Within r2SCAN ΔSCF on r2SCAN+rVV10 geometries, a Hf atom (bonded to 4 Br, and to 4 O of the surface) of intact adsorbed HfBr4 on hydroxylated anatase TiO₂(001) at a terminal OH coverage of 4.7 nm⁻² (coverage 0.78 per nm²) (remark: its lab check passed, but had no case like this; the real surface's full reconstruction is left out; its calibration, in a metal, may not carry over; less sure for a transition metal in a compound) is found to have an E_B(Hf 4f7/2) (adsorbate-free surface E_vac = 0, calibrated to one experimental line) of 22.39 eV.